Simulation summary

With r2SCAN, we obtain for the (10-11) surface of Y4RuIr2 intermetallic in #166 (8.1 Å film) a surface energy of 1.42 J/m².